First-principles data

alpha-Ga2O3 in R-3c, interstitial Pd | hybrid DFT (HSE06) (remark: the guest may have taken a host atom's site) | nearest-neighbour distance d_NN of Pd (neighbour: O), charge +4: 1.92 Å
ordered Hf₀.₅Zr₀.₅O₂ in Cmmm, orthorhombic, point defect Pd_Hf | hybrid DFT (HSE06) | nearest-neighbour distance d_NN of Pd (neighbour: O), charge 0: 2.02 Å | Δr(Pd) from the lattice site, q = 0: 0.00 Å | nearest-neighbour distance d_NN of Pd (neighbour: O), charge -1: 2.04 Å | Δr(Pd) from the lattice site, q = -1: 0.00 Å | nearest-neighbour distance d_NN of Pd (neighbour: O), charge -2: 2.17 Å | Δr(Pd) from the lattice site, q = -2: 0.00 Å